Calculated properties

compound & case & method & remark & result \\
\hline
Al 4-atom cluster supported on TiN(111) with a complete F layer occupying the next layer of N sites & lowest-energy flat-lying configuration & r2SCAN+rVV10 & an idealized termination & shortest Al-Al distance in the cluster 2.54 Å; shortest distance to a surface F atom 3.41 Å; net Bader charge of the cluster 0.13 e; net spin magnetization of the cluster by Hirshfeld partitioning 2.0 μB; adhesion energy relative to the free cluster frozen in its supported geometry (positive = bound) 0.43 eV \\
a 6-atom Al cluster on monolayer MoTe2 & lowest flat-lying form & r2SCAN+rVV10 & - & shortest Al-Al distance in the cluster 2.53 Å; shortest distance to a surface Te atom 2.73 Å; net spin magnetization of the cluster by Hirshfeld partitioning 0.0 μB; adhesion energy relative to the free cluster frozen in its supported geometry (positive = bound) 2.45 eV \\
1T-HfS2-monolayer-supported Al2 cluster & lowest-energy flat-lying configuration & r2SCAN+rVV10 & - & shortest Al-Al distance in the cluster 3.41 Å; shortest distance to a surface S atom 2.58 Å; net Bader charge of the cluster 1.88 e; net spin magnetization of the cluster by Hirshfeld partitioning 0.0 μB; adhesion energy relative to the free cluster frozen in its supported geometry (positive = bound) 3.40 eV \\
a 3-atom Al cluster on α-cristobalite SiO2(101) with 2.4 OSiMe3 and 2.4 OH per nm² & lowest flat-lying form & r2SCAN+rVV10 & the flat form isn't level & shortest Al-Al distance in the cluster 2.49 Å; shortest distance to a surface H atom 3.11 Å; net Bader charge of the cluster 0.08 e; net spin magnetization of the cluster by Hirshfeld partitioning 0.9 μB; adhesion energy relative to the free cluster frozen in its supported geometry (positive = bound) 0.30 eV \\